Simulation summary

Calculations on a surface O atom (bonded to H and Si, and to Ti of the adsorbate; 3.3 Å below the adsorbate-free surface's top heavy atom) beside intact adsorbed TiBr4 on α-cristobalite SiO2(101) with 2.4 OSiMe3 and 2.4 OH per nm² (coverage 0.61 per nm²) with r2SCAN ΔSCF on r2SCAN+rVV10 geometries (remark: its lab check passed, but had no case like this; one of several forms of this termination) yield an O 1s BE (vs. E_vac of the adsorbate-free surface, one-point calibration to experiment) of 538.30 eV, a XPS chemical shift of O 1s from the substrate component of 1.03 eV, an initial-state contribution to the O 1s core-level shift relative to the substrate peak of 1.25 eV and an O 1s XPS shift due to final-state effects, measured from the substrate's own peak of -0.22 eV.
With PBEsol ΔSCF on r2SCAN+rVV10 geometries, we obtain for a surface O atom (bonded to H and 3 Hf; 3.4 Å below the adsorbate-free surface's top heavy atom) beside reacted HF (split into F (on Hf) and H (on O)) on HfO₂ (amorphous, 6.7 surface F per nm²) (coverage 0.84 per nm²) (remark: its lab check passed, but had no case like this; one small patch, and a learned potential made the glass; the surface is metastable, as it has a lower form; other products may be lower) an O 1s BE (vs. E_vac of the adsorbate-free surface, one-point calibration to experiment) of 538.00 eV and a XPS chemical shift of O 1s from the substrate component of 2.23 eV.
Calculations on a surface O atom (bonded to Ga, and to Cl of the adsorbate; 0.3 Å above the adsorbate-free surface's top heavy atom) beside reacted Cl2 (split into Cl (on O) and Cl (on Ga)) on bare (010)-oriented β-Ga₂O₃ surface (coverage 0.73 per nm²) with HSE06 ΔSCF on r2SCAN+rVV10 geometries (remark: its lab check passed, but had no case like this; the surface is metastable, as it has a lower form; other products may be lower; less sure, as electrons probably drifted into a level that the hole pulls down) yield an O 1s BE (vs. E_vac of the adsorbate-free surface, one-point calibration to experiment) of 538.93 eV and a XPS chemical shift of O 1s from the substrate component of 2.64 eV.
With HSE06 ΔSCF on r2SCAN+rVV10 geometries, we obtain for a surface O atom (bonded to H, and to C of the adsorbate; 1.3 Å above the adsorbate-free surface's top heavy atom) beside reacted CF2 (split into CHFO (with OH from the slab, on Zr) and F (on Zr)) on hydroxylated monoclinic ZrO2(-111), with 4.5 bridging OH per nm² (coverage 0.75 per nm²) (remark: its lab check passed, but had no case like this; other products may be lower; less sure, as electrons probably drifted into a level that the hole pulls down) an O 1s BE (vs. E_vac of the adsorbate-free surface, one-point calibration to experiment) of 540.85 eV and a XPS chemical shift of O 1s from the substrate component of 6.21 eV.
Calculations on a surface O atom (bonded to 4 Zn; 1.6 Å below the adsorbate-free surface's top heavy atom) beside reacted HCl (split into Cl (on Zn) and H (on O)) on fluorinated ZnO(101̄0) surface of wurtzite, 11.9 F per nm² (coverage 0.75 per nm²) with HSE06 ΔSCF on r2SCAN+rVV10 geometries (remark: its lab check passed, but had no case like this; the surface is metastable, as it has a lower form; other products may be lower) yield an O 1s BE (vs. E_vac of the adsorbate-free surface, one-point calibration to experiment) of 537.47 eV and a XPS chemical shift of O 1s from the substrate component of 0.23 eV.
With PBEsol ΔSCF on r2SCAN+rVV10 geometries, we obtain for an O atom (bonded to C and Hf; O-C 1.42 Å, O-Hf 1.94 Å) of intact adsorbed Hf(OtBu)4 on am-Al₂O₃ with a surface OH concentration of 7.2 per nm² (coverage 0.45 per nm²) (remark: its lab check passed, but had no case like this; one small patch, and a learned potential made the glass; the surface is metastable, as it has a lower form; partly dissociated, with a bond stretched by over 18%; a bond of the surface opens) an O 1s BE (vs. E_vac of the adsorbate-free surface, one-point calibration to experiment) of 536.10 eV and a XPS chemical shift of O 1s from the substrate component of 0.06 eV.
Calculations on an O atom (in C11H18OTi; bonded to C and Ti) of the adsorbed product of the step O-H* + O-Ti(C5Me5)(OMe)2* → (O)2Ti(C5Me5)(OMe)* + MeOH (earlier: Ti(C5Me5)(OMe)3 binds at O-H and loses OMe as MeOH) on surface-hydroxylated anatase TiO₂(001) (4.7 OH_t/nm²) (coverage 0.78 per nm²) with r2SCAN ΔSCF on r2SCAN+rVV10 geometries (remark: its lab check passed, but had no case like this; the real surface's full reconstruction is left out; the product may have lower forms) yield an O 1s BE (vs. E_vac of the adsorbate-free surface, one-point calibration to experiment) of 536.83 eV, a XPS chemical shift of O 1s from the substrate component of 1.18 eV, an initial-state contribution to the O 1s core-level shift relative to the substrate peak of 0.32 eV and an O 1s XPS shift due to final-state effects, measured from the substrate's own peak of 0.86 eV.